Calculated properties

Within HSE06, Ti2PdAl3 (R-3m) (at the lattice parameters of Zr2PdAl3) (remark: without LO-TO splitting) is found to have a top zone-centre optical mode of 448 1/cm.
AcLaTl2Se2S2 (P2/m) (+1.5% shear strain between [010] and [100]) was studied in r2SCAN, where its lowest Γ-point phonon frequency excluding acoustic modes (imaginary reported as negative) equals 18.44 1/cm, its relative permittivity ε_r (electronic contribution, averaged over directions) equals 6.371 and its direction-averaged n(0) equals 2.524.
Ti2NAs (P63/mmc) was studied in PET-OMat-S (machine-learned potential), where its lowest Γ-point phonon frequency excluding acoustic modes (imaginary reported as negative) equals 121.8 1/cm.
Within HSE06, Sn2H3Br (Cmcm) is found to have a computed direct gap E_g,dir of 1.593 eV.
Within HSE06, ScMnAsO (P4/nmm) (biaxially strained by +1% in the (001) plane, cell otherwise fixed) is found to have a lowest Γ-point phonon frequency excluding acoustic modes (imaginary reported as negative) of -25.40 1/cm.
Within AM05, TiW2 (Fd-3m) is found to have a computed band-gap energy of 0.00 eV.
Within PBEsol, ZrPd (P4/nmm) (at the lattice parameters of TaPd) is found to have a computed band-gap energy of 0.00 eV.
TaTi3Mo4 (Pmmm) was studied in PBEsol, where its lowest Γ-point phonon frequency excluding acoustic modes (imaginary reported as negative) equals 77.55 1/cm.
Within HSEsol, Li2Tl2STe2Se (C2) is found to have a bulk modulus K of 31 GPa.
Within PBEsol, BaAuInGe2 (I4mm) (on the lattice of BaAuAlGe2) is found to have a ρλ product along [001] of 24.72 10⁻¹⁶ Ω m².
Within PET-OMAD-S (machine-learned potential), ordered Sn0.25Ge0.75 (P-4m2) (+1% equibiaxial strain in (001)) is found to have a volume per atom of 25.9 A^3/atom.
Within MS-PBEl, Ir2InCd (P4/mmm) is found to have an average DOS within approximately ±0.2 eV of the Fermi level of 0.276 states/eV per atom and an avg. Fermi velocity v_F of 8.424 10⁵ m/s.
Heusler FeCo2Ge was studied in LDA, where its volume per atom equals 10.9 A^3/atom.
Within HISS, CH4 (C2/c) (pressure: 4 GPa) is found to have a computed direct gap E_g,dir of 10.59 eV.
Within SevenNet-l3i5 (machine-learned potential), NbSiC2 (P63mc) is found to have a lowest Γ-point phonon frequency excluding acoustic modes (imaginary reported as negative) of 64.48 1/cm.
Within r2SCAN, LuNi (Pm-3m) (on the lattice of ScNi) is found to have an average DOS within approximately ±0.2 eV of the Fermi level of 0.538 states/eV per atom, an avg. Fermi velocity v_F of 7.417 10⁵ m/s, a largest local magnetic moment (spin contribution) of 0.000 μB, a free-carrier plasma energy averaged over all directions of 6.989 eV and a directionally averaged resistivity–mean free path product of 7.298 10⁻¹⁶ Ω m².
Cu2CdSnS2Te2 (Fmm2) (pressure: 2 GPa) was studied in HSE12s, where its computed band-gap energy equals 0.69 eV.
Within PBEsol, Hf2InAlC (P4/mmm) is found to have an elastic constant C33 of 222.2 GPa, an elastic constant C44 of 80.14 GPa, a free-carrier plasma energy averaged over all directions of 4.817 eV, an in-plane Drude plasma frequency of 4.733 eV, a Drude plasma energy ħω_p along the c axis of 4.981 eV and a directionally averaged resistivity–mean free path product of 11.63 10⁻¹⁶ Ω m².
Within r2SCAN, NbCrC2 (P4/mmm) is found to have a magnetic moment of 0.63 μ_B/atom.
In2B5P3As4 (R3m) was studied in PET-OMAD-S (machine-learned potential), where its volume per atom equals 15.7 A^3/atom.
Within HSE06, Y2In2BN5 (R-3m) is found to have a volume per atom of 11.8 A^3/atom.
Within PET-OMat-S+D3(BJ) (machine-learned potential), ordered Cd0.75Zn0.25Se (R3m) (pressure: 2 GPa) is found to have a lowest Γ-point phonon frequency excluding acoustic modes (imaginary reported as negative) of 23.32 1/cm.
Within vdW-DF3-opt1, CaMgBiI (R-3m) is found to have a volume per atom of 33.5 A^3/atom.
Within PBEsol, NiPd3Ag (C2/c) (remark: doubtful: it relaxed to a cell whose proportions differ from the given one's by over 8%) is found to have an average DOS within approximately ±0.4 eV of the Fermi level of 1.330 states/eV per atom, a near-E_F spin polarization of -41.91 %, a polycrystalline shear modulus in the Voigt-Reuss-Hill approximation of 55.67 GPa, a polycrystalline Young's modulus (Hill) of 151.6 GPa, a highest Γ-point phonon frequency of the simulation cell of 241.3 1/cm and a largest local magnetic moment (spin contribution) of 0.824 μB.